DFT-r2SCAN predicts that Ag2TiCl6 [R-3] (on the lattice of Ag2ZrCl6) has a min. optical phonon freq. at Γ (imag. as negative) of 30.75 cm^-1, a mean electronic dielectric constant ε∞ of 4.552 and a directionally averaged long-wavelength refractive index of 2.133.
DFT-HSE06 gives Zr2N [P42/mnm] a min. optical phonon freq. at Γ (imag. as negative) of 54.57 cm^-1.